{"formula": "ScPdSi", "sg": "Pnma", "case": "(001) surface, 14.9 Å film", "xc": "MS0", "workfunction [eV]": 3.28}
{"formula": "Cu2HgSiSeTe3", "sg": "Cm", "case": "point defect Cd_{Hg}, 1 out of 4", "xc": "SevenNet-0 (machine-learned potential)", "substitution energy [eV]": -0.60}
{"formula": "Cd2HgTe3", "case": "slab cut parallel to the (010) plane, approximately 14 Å thick, {110} in cubic notation, with sulfur replacing the outermost tellurium", "xc": "HISS", "VBM depth below vacuum [eV]": 5.88}
{"formula": "BeZnTe2", "sg": "P-4m2", "case": "point defect v_{Zn}[0], 32 atoms/cell", "xc": "PBEsol+D3(BJ)", "remark": "doubtful: the moment doesn't fit the electron count, so bands are partly filled on this k-mesh", "cell spin magnetic moment [μB]": 0.886, "max. atomic spin moment ms [μB]": 0.084}
{"formula": "PuOF", "sg": "P4/nmm", "case": "P substituting for O, 1 in 8", "xc": "DFT (PBEsol)", "cell spin magnetic moment [μB]": 39, "max. atomic spin moment ms [μB]": 4.250}
{"formula": "In4Ga2PAs5", "sg": "Pmm2", "case": "point defect Si_{As} (site 3 of 5), 1 out of 10", "xc": "SG4", "calculated HOMO-LUMO gap [eV]": 0.000}
{"formula": "Rh3Cu4", "sg": "I4/mmm", "case": "(110) surface, 7.5 Å film", "xc": "DFT (PBEsol)", "average DOS within approximately ±0.2 eV of the Fermi level [states/eV per atom]": 1.353}
{"formula": "La5AgZn4", "sg": "P4/mmm", "case": "(110) surface plane, film thickness 7.9 Å", "xc": "hybrid DFT (HSE06)", "calculated band gap [eV]": 0.00}
{"formula": "HgTeCl", "sg": "P-1", "case": "sheet, 4 layers", "xc": "mBEEF", "electron affinity (EA) [eV]": 4.76}
{"formula": "VNbO4", "sg": "P-421m", "xc": "DFT (r2SCAN)", "max. atomic spin moment ms [μB]": 1.799}
{"formula": "MgZnO2", "sg": "P-4m2", "case": "point defect v_{Mg}[0], 32 atoms/cell", "xc": "vdW-DF2", "cell spin magnetic moment [μB]": 2, "max. atomic spin moment ms [μB]": 0.379}
{"formula": "Ti4InBiN2", "sg": "P-6m2", "xc": "PET-OMAD-S (machine-learned potential)", "Hill-averaged shear modulus GH [GPa]": 62.62, "modulus of elasticity (Hill average) [GPa]": 161.9, "C11 [GPa]": 222.7, "C12 [GPa]": 81.30, "C13 [GPa]": 90.08, "C33 [GPa]": 202.4}
{"formula": "InGa5P6", "sg": "Pmm2", "case": "neutral Ga vacancy (site 2 of 3), 24-atom cell, from the pure elements", "xc": "DFT (PBEsol)", "remark": "doubtful", "defect formation enthalpy ΔHf [eV]": 4.23}
{"formula": "In4S2Se3Te", "sg": "Pm", "case": "freestanding sheet, 1-layer", "xc": "DFT-LDA", "remark": "doubtful", "VBM depth below vacuum [eV]": 5.79}
{"formula": "BaSrSnO4", "sg": "Cmcm", "xc": "DFT (PBEsol)", "remark": "doubtful", "direction-averaged hole mass mh (harmonic mean) [m₀]": 1.383}
{"formula": "Pu2ZnGa3", "sg": "R-3m", "xc": "DFT (PBEsol)", "average DOS within approximately ±0.4 eV of the Fermi level [states/eV per atom]": 1.632, "spin polarization near the Fermi level [%]": 74.17, "max. atomic spin moment ms [μB]": 5.180, "mixing energy relative to PuZn2 and PuGa2 in the Fd-3m structure [meV/atom]": -26.92}